With r2SCAN+rVV10, we obtain for Al_2 on α-cristobalite SiO2(101) with 4.9 F/nm² (lowest form found, unreacted with the surface) (remark: this method missed its lab check; rests on an intact structure that is metastable against reacting with the surface) a binding energy per atom against isolated adatoms (positive if bound) of 0.73 eV, an energy to detach one atom as an isolated adatom of 1.45 eV, an energy per atom relative to the bulk metal of 2.77 eV and a binding energy per atom against free atoms (positive if bound) of 0.97 eV.
Calculations on a full inhibitor layer of benzotriazole (bound by benzotriazole → C6H5N3*) on bare tungsten(110) (1.48 nm² cell, 2.0 molecules per nm²) with r2SCAN+rVV10 (remark: this method missed its lab check on layers' densities and losses; sensitive to the site) yield a mean reaction energy per molecule of -5.77 eV and a reaction energy of putting back the most weakly held molecule of -4.88 eV.
Calculations on the reaction SiHCl3(g) → SiCl3* + H* (dissociative adsorption) at neighbouring atoms of two dimers in one row (bare Ge and bare Ge) on unpassivated, adsorbate-free Si(001) surface, 2×1 (2.36 nm² cell) with transition-state theory on RPBE//r2SCAN+rVV10 (remark: r2SCAN+rVV10 missed its lab check on barriers; a state with two lone dangling bonds may have a lower, spin-polarized form) yield a log10 of the rate of crossing the barrier in s⁻¹ (from the gas at 1 Torr, per free site, 400 °C) of -4.9, a log10 of the rate of crossing the barrier in s⁻¹ (from the gas at 1 Torr, per free site, 600 °C) of -3.5, a log10 of the rate of crossing the barrier in s⁻¹ (from the gas at 1 Torr, per free site, 800 °C) of -2.5 and a log10 of the rate of crossing the barrier in s⁻¹ (from the gas at 1 Torr, per free site, 1000 °C) of -1.8.
With PBE0-D3(BJ) on r2SCAN+rVV10 geometries, we obtain for the reaction Si-O + HCl → Si-Cl + H-O of one molecule with one Si-O bond in carbon-bridged OSG (SiCOH) with bridging CH2:O = 1:3 (model Si32C16O48H32) (at one 1.63 Å bond picked for a low transition state, with the attacked Si bonded to 3 O and 1 C, and the leaving O to 2 Si at an angle of 130° to the bond) (remark: barely checked against measurements; the glass is a bond-switching model; probably about 0.2 eV too low, to judge by coupled cluster on molecules; the attacked bond doesn't fully break) a transition-state energy (relative to the free gas and the empty glass) of 0.88 eV and an activation barrier (from the molecule's lowest state beside the bond) of 1.39 eV.
Calculations on the band of the symmetric Ge-H stretch of GeH3 bonded to Si (one mode per cell) at the reacting site after the step GeH4(g) → GeH3* + H* (at two neighbouring top atoms (bare Si and bare Si)) on otherwise hydrogen-terminated Si(111) surface (1.2 nm² cell) with r2SCAN+rVV10 (remark: not checked against measurements; this method's intensities are noisy on Si and Ge, and weak ones by twofold or more; the product may have lower forms) yield an infrared intensity (per cell, field normal to the surface) of 31 km/mol.
Calculations on an O vacancy with added H near the interface of amorphous Al2O3 on amorphous InGaZnO4 (2.0 Å into the amorphous Al2O3 from interface 1) with HSE06 (remark: one site in one model; shallow levels aren't counted; the passivant doesn't stay bonded at the defect; includes a wider rearrangement of the stack; its depth differs with its charge) yield a stable charge across the gap of amorphous InGaZnO4 of 3 e.
Calculations on a wurtzite-type Al0.67Sc0.33N(0001) capacitor with Al-terminated CoAl(001) electrodes at zero bias (8 cation planes thick, ordered alloy with zigzag chains of the rarer cation, CsCl-type CoAl strained to fit the film, abrupt single-domain model, planes counted from the interface that the polarization points away from) with r2SCAN+rVV10 (remark: not checked against measurements) yield a density of states at the Fermi level in cation plane 7 of 0.012 per eV per cation and a density of states at the Fermi level in cation plane 8 of 0.087 per eV per cation.
Calculations on the gas-phase reaction B(NMe2)(OiPr)2 → B(OiPr)2 + NMe2 with r2SCAN-D4//PBE0-D3(BJ) (remark: not checked against measurements) yield a bond dissociation enthalpy at 298 K of 435.7 kJ/mol.
Calculations on a substitutional Cu atom in cubic diamond (C) (neutral, 3 unpaired electrons) with PBEsol (remark: from a small supercell, whose images affect the defect strongly) yield an on-site force constant of Cu (in any direction) of 31.1 eV/Å².
Calculations on the gas-phase dissociative electron attachment e⁻ + Ir(EtCp)(CO) → Ir(CO)⁻ + EtCp with PBE0-D3(BJ)//ωB97X-D3(BJ) (remark: not checked against measurements; a ground state's spin is unsure) yield a thermochemical threshold energy at 0 K of 2.05 eV.
With RPBE ΔSCF on r2SCAN+rVV10 geometries, we obtain for a surface Si atom (bonded to 4 Ni and Si, and to Pt of the adsorbate; 0.2 Å above the adsorbate-free surface's top heavy atom) beside intact adsorbed Pt(MeCp)Me3 on clean NiSi(010) surface (indexed in Pnma with b as the shortest axis) (coverage 0.89 per nm²) (remark: its lab check passed, but had no case like this; the thin slab distorts; the surface is metastable, as it has a lower form; partly dissociated, with a bond stretched by over 18%; at best metastable, as a reacted form is lower) a core-level Si 2p3/2 binding energy (from the Fermi level, calibrated to one measured line) of 98.96 eV and a core-level Si 2p3/2 binding-energy shift (relative to the substrate's own line) of -0.72 eV.
With r²SCAN, we obtain for Lu3Ir3Ga8 [Immm] (r2SCAN structure, axes a < b < c) a mean Fermi velocity of 4.31 ×10⁵ m/s.
With HSE06 on r2SCAN geometries, we obtain for a Ga atom (bonded to 4 O at 1.80 to 1.87 Å) (the 3rd highest in coupling of 4 such) in amorphous In-Ga-Zn oxide (In:Ga:Zn = 1:3:6) (defect-free, quenched sample 3) (remark: such values missed their lab check; a learned potential made the glass; the sign means little, as η is near 1) a quadrupole coupling C_Q of ⁷¹Ga of 13.2 MHz.
With r2SCAN-D4//PBE0-D3(BJ), we obtain for the gas-phase reaction Hf(NMe2)4 + HF → HfF(NMe2)3 + HNMe2 (remark: not checked against measurements) a reaction enthalpy at 298 K of -122.2 kJ/mol.
With r²SCAN, we obtain for the Σ9 (111)/(-1-15)[1-10] asymmetric tilt grain boundary in rock-salt TiC (remark: not checked against measurements) a work of separation of 3.81 J/m².
Calculations on the gas-phase reaction MoCl5(NHtBu) → MoCl5 + NHtBu with ωB97M-V//PBE0-D3(BJ) (remark: not checked against measurements; unsure, as CCSD(T) disagrees) yield a bond dissociation enthalpy at 298 K of 114.2 kJ/mol, a Gibbs energy of reaction at 298 K and 1 bar of 56 kJ/mol, a Gibbs energy of reaction at 500 K and 1 bar of 15 kJ/mol and a Gibbs energy of reaction at 700 K and 1 bar of -27 kJ/mol.
With RPBE//rev-vdW-DF2, we obtain for the reaction Al(CH3)3* → Al(CH3)2* + CH3* on Rh(111) precovered with 6.0 Cl per nm² (1.01 nm² cell) (remark: the layer rearranges into a higher form than its reference, and a lower one may exist; the reactant is unbound in this method, so this means little) an activation barrier from the adsorbed reactant of 0.01 eV.
With PW6B95-D3(BJ)//ωB97X-D3(BJ), we obtain for the gas-phase TaBr5···AlI3 adduct formed prior to ligand exchange to TaBr4I and AlBrI2 (singlet) (remark: not checked against measurements) an enthalpy at 298 K relative to the separated reactants of -55.5 kJ/mol.
Calculations on an O atom (neighbours Ga at 1.91 Å (which has 5 O), Zn at 1.98 Å (4 O), Zn at 2.06 Å (5 O), In at 2.08 Å (6 O); 3.38 Å from the defect) at an O vacancy (charge 0; the missing O was bonded to 2 In and 1 Zn; nearest metals In at 1.7 Å, Zn at 1.8 Å, In at 1.9 Å, In at 3.3 Å and Zn at 3.3 Å) in amorphous mixed oxide of indium, gallium and zinc in the atomic proportions 3:1:1 with r²SCAN (remark: not checked against measurements; a learned potential made the glass; it may ionize in a larger cell; includes a lasting rearrangement of the glass; with the core hole its sign may differ) yield an initial-state O 1s binding-energy shift (relative to its element's mean in the defect-free film) of 0.41 eV and an initial-state O 1s binding-energy shift (relative to the same atom without the defect) of -0.41 eV.
With LAK on r2SCAN geometries, we obtain for a Zn atom (bonded to 4 O at 1.90 to 2.10 Å) in gallium zinc oxide (amorphous, 1 Ga per 5 Zn) (defect-free, quenched sample 1) (remark: such values missed their lab check; a learned potential made the glass) a quadrupole coupling C_Q of ⁶⁷Zn of 38.5 MHz.
With HSE06-D3(BJ)//r2SCAN+rVV10, we obtain for the ligand transfer O* + NbF5 → O-NbF4* + F*, which hands F to a top Al atom (originally bonded to 3 O) on α-Al2O3 (0001), clean surface (1.37 nm² cell) (remark: not checked against measurements) an adsorption energy before reaction (negative if bound) of -4.34 eV and a reaction energy (from the separated reactants to the product) of -4.40 eV.
Calculations on a Ga atom (bonded to 5 O; to 4 O without the defect; 3.16 Å from the defect) at an O vacancy holding one H (charge -1; as H on metal; the missing O was bonded to 1 In and 2 Zn; nearest metals Zn at 1.9 Å, Zn at 2.2 Å, In at 2.4 Å, In at 2.8 Å and Zn at 3.1 Å) in amorphous mixed oxide of indium, gallium and zinc in the atomic proportions 2:1:3 with r²SCAN (remark: such values missed their lab check; a learned potential made the glass; it may ionize in a larger cell; metals trap two of the electrons, and in HSE06 such forms are almost never as stable as charge +1) yield a quadrupole coupling C_Q of ⁷¹Ga of 12.7 MHz and a field-gradient asymmetry η of 0.77.
With rev-vdW-DF2, we obtain for RuCl2(CO)3(ad) + Al(N(CH3)2)2(ad) → RuCl(CO)3(ad) + Al(N(CH3)2)2Cl(ad) on RuAl(100) (Al-terminated) (remark: this method missed its lab check; close to its periodic image, so may depend on the cell's size; a lower path, on which other bonds change too, may exist; a lower minimum lies just before the saddle) an activation barrier from the separately adsorbed reactants of 0.15 eV.
Calculations on AlSb [F-43m] with HSE06 (partly with r2SCAN force constants) + 3- and 4-phonon and isotope scattering (remark: not checked against measurements) yield a mean phonon scattering rate at 300 K (0.5 THz) of 1.5 ns⁻¹, a mean phonon scattering rate at 300 K (1 THz) of 2.6 ns⁻¹, a mean phonon scattering rate at 300 K (1.5 THz) of 7.7 ns⁻¹, a mean phonon scattering rate at 300 K (2 THz) of 17 ns⁻¹ and a mean phonon scattering rate at 300 K (3 THz) of 13 ns⁻¹.
Calculations on C on O's site in bixbyite In2O3 [Ia-3] (charge +4, atom: O with 1 C at 1.29 Å and 2 In at 2.23 to 2.34 Å, 1.3 Å from the defect) with r2SCAN ΔSCF (remark: such values missed their lab check; metastable, as the same atoms form a lower defect) yield a core-level O 1s binding-energy shift (relative to the perfect crystal) of 4.38 eV, an initial-state part of the O 1s shift (relative to the perfect crystal) of 3.82 eV and a final-state (screening) part of the O 1s shift (relative to the perfect crystal) of 0.56 eV.
With ωB97M-V//ωB97X-D3(BJ), we obtain for the gas-phase dissociation Ru(PhEt)(cod)⁺ → Ru(cod) + PhEt⁺ (PhEt: ethylbenzene, cod: 1,5-cyclooctadiene) (remark: not checked against measurements) a dissociation energy at 0 K of 5.23 eV.
With rev-vdW-DF2, we obtain for SiClF3 adsorbed on Si/Ti-terminated Ti5Si3(0001) (remark: the program warned about an electronic state; some starts fell apart, so it may be short-lived) a zero-point energy change on adsorption of -0.02 eV, a net Bader charge on the adsorbate of -1.25 e, a work function change on adsorption (one adsorbate per 1.44 nm²) of 0.50 eV and a highest harmonic wavenumber of the adsorbate of 844 cm-1.
With ωB97X-D3(BJ), we obtain for gaseous GeMe3I⁻ (doublet, in loosely held pieces, anion of: iodotrimethylgermane) a shortest Ge-C distance of 1.960 Å and a Ge-I distance of 4.301 Å.
With HSE06 on r2SCAN geometries, we obtain for a Ga atom (bonded to 5 O at 1.83 to 2.11 Å) in low-density amorphous structure of InGaZnO4 at 5.53 grams per cubic centimetre (defect-free, quenched sample 2) (remark: such values missed their lab check; a learned potential made the glass) a quadrupole coupling C_Q of ⁷¹Ga of 22.1 MHz.
Calculations on the reaction SiH4(g) + H* → SiH3* + H2(g) (exchange with a surface group; the molecule's H atom bonds to the surface group's H atom, and the rest of the molecule stays on the surface) at a surface P atom on H-covered InP(001)-2×2 (one H on each dimer, 1.39 nm² cell) with transition-state theory on ωB97M-V//r2SCAN+rVV10 (remark: not checked against measurements) yield a log10 of the rate of crossing the barrier in s⁻¹ (from the gas at 1 Torr, per free site, 400 °C) of -9.9, a log10 of the rate of crossing the barrier in s⁻¹ (from the gas at 1 Torr, per free site, 550 °C) of -7.5, a log10 of the rate of crossing the barrier in s⁻¹ (from the gas at 1 Torr, per free site, 700 °C) of -5.9, a log10 of the rate constant of crossing the barrier in s⁻¹ (from the adsorbed state, 400 °C) of -3.5, a log10 of the rate constant of crossing the barrier in s⁻¹ (from the adsorbed state, 550 °C) of -0.8 and a log10 of the rate constant of crossing the barrier in s⁻¹ (from the adsorbed state, 700 °C) of 1.1.
Calculations on F on As's site in zinc-blende GaAs [F-43m] (charge +2) with r²SCAN yield a Bader charge of As (mean over 2 atoms 4.1 Å from the defect's centre) of -0.65 e, a Bader charge of Ga (one atom 4.6 Å from the defect's centre) of 0.68 e and a Bader charge of As (mean over 2 atoms 4.7 Å from the defect's centre) of -0.65 e.
With r2SCAN+rVV10, we obtain for sphalerite-structure AlN:Lu (4.17 at.% of cations) (stress-free, one quasi-random Al46Lu2N48 cell) (remark: not checked against measurements) a lattice constant a of 4.396 Å.